First-principles data

[DFT (PBEsol)] pyrite-type magnesium peroxide, Sc(Mg), 1 in every 16 substituted: total spin magnetic moment of the cell = 1 μ_B, max. atomic spin moment ms = 0.119 μ_B
[PET-OMAD-S (machine-learned potential)] ullmannite-type IrSbSe (P213, cubic): E_f = -0.48 eV atom⁻¹